First-principles data

formula  symmetry  system  measured  method  remark  result
BiGeNaTe3(11-20) slab  #156  d_slab = 8.6 Å  -  PBEsol  -  ionization potential 4.60 eV
magnesium metasilicate post-perovskite  -  Cr replacing Si (CrSi), 1 out of 12  undoped MgSiO3 (enstatite, Pbca): band gap 8.8 eV (300 K, normal-incidence specular reflectance)  HISS  -  calculated widest gap near the Fermi level 3.410 eV; calculated gap between filled and empty levels 3.410 eV; net spin moment of the cell 2 μB; largest spin moment on one atom 1.792 μB
LaMnNP  P4/nmm  Hf substituting for La, 1 in 8  -  PBEsol  -  lattice constant a 3.745 Å; lattice constant c 8.069 Å; mean distance from the doped site to its 5 nearest neighbours 2.344 Å; change in volume per atom -2.454 %
N8Si5Sn  #6  -  -  GW (G0W0 from r2SCAN)  -  calculated widest gap near the Fermi level 4.968 eV; calculated gap between filled and empty levels 4.968 eV
HfIn6Ti5  #71  neutral vacant In site (VIn) (next to 2 Hf, 4 In and 6 Ti), 36-atom supercell  -  PBEsol  -  density of states within about 0.4 eV of the Fermi level 0.907 states/eV per atom
B-divanadium pentoxide  #15  N replacing O (N_O) (site 1 of 3), x_N = 10%  -  PBEsol+SOC  -  net spin moment of the cell 1 μB; largest spin moment on one atom 0.557 μB; largest orbital moment on one atom, in size 0.001 μB
breathing pyrochlore Cr4CuInS8  -  Sn replacing Cr (SnCr), 1 out of 8  -  PBEsol  -  lattice constant a 10.04 Å; mean distance from the doped site to its 6 nearest neighbours 2.585 Å; change in volume per atom 2.373 %
MgSc3Ni2  P4/mmm  Ca substituting for Mg, 11.1% Ca  -  r2SCAN  -  density of states within about 0.4 eV of the Fermi level 0.700 states/eV per atom
Cd2Mg2S3Te  #160  I replacing Te (ITe), 1 out of 4  -  HSE06  -  calculated widest gap near the Fermi level 1.843 eV; calculated gap between filled and empty levels 0.000 eV
Nb2SnTi  #131  neutral vacant Sn site (VSn), 32-site supercell, all Δμ = 0 relative to the elemental phases  -  r2SCAN+SOC  doubtful: it includes the strain energy of another functional's geometry  defect formation energy 4.41 eV
C3Ge4Si3  #8  neutral vacant Si site (VSi) (next to 4 Ge), 30-atom supercell  -  HSE06  -  calculated gap between filled and empty levels 0.000 eV
AgAu6  #123  Ni replacing Ag (NiAg), 1 out of 4  -  HSE06  doubtful: it includes the strain energy of another functional's geometry  substitution energy 0.64 eV